Simulation summary

Compound, Space group, System, Method, Result
AlB2-type Zn2Sc, -, under an applied pressure of 3 GPa, DFT-PBEsol, density of states within about 0.2 eV of the Fermi level 0.704 states/eV per atom; mean Fermi velocity 4.663 10⁵ m/s
Se5S, "P1, #1", -1% axial strain in the [001] direction, r2SCAN+D3(BJ), mean transverse strain 0.363 %
Pt6FeMn, "Fm-3m, #225", at the lattice parameters of MnFeNi6, PET-OMat-S (machine-learned potential), bulk modulus 863 GPa
SiGe3O8, "C2, #5", "-2.4% equibiaxial strain in (010), other strain components zero", DFT-PBE, "hole mass (harmonic mean over directions) 2.761 m_e; energy relative to the unstrained cell 3.382 meV/atom; mean in-plane stress, positive in tension -1.250 GPa"
CdZn3F8, "Pm-3m, #221", -, WC, calculated band gap 2.90 eV
FeRhNi2, Pmm2, on the lattice of FeCoNi2, DFT (LDA), net moment 1.05 μB/atom
AlGa4In3As8, "Pm, #6", at the lattice parameters of In3Ga4AlP8, PBE+D3, hole mass (harmonic mean over directions) 0.102 m_e
Ge4Sb3Br3, P21/m, -, DFT (r2SCAN), density of states within about 0.4 eV of the Fermi level 0.403 states/eV per atom
Ta3CN2, "Imm2, #44", "Imm2 site ordering, fraction of unlike pairs = 50%", DFT-PBE, density of states within about 0.4 eV of the Fermi level 0.401 states/eV per atom
NbMo2ReS8, Imm2, +1.5% biaxial strain in the (010) plane, PBE+D3(BJ), "energy relative to the unstrained cell 6.272 meV/atom; mean in-plane stress, positive in tension 3.958 GPa"
ScLiS2, "P3m1, #156", at the lattice parameters of LiGaS2, PBE0, calculated band gap 3.30 eV
CdAgCa4Li2, "R-3m, #166", -, DFT-PBE, elastic constant C33 50.33 GPa; elastic constant C44 12.44 GPa